tetragonal CaSbS2F (P4/nmm) was studied in HSE06 with spin-orbit coupling, where its E_g (HSE06+SOC) equals 0.15 eV and its topological gap (HSE06) equals 0.00 eV.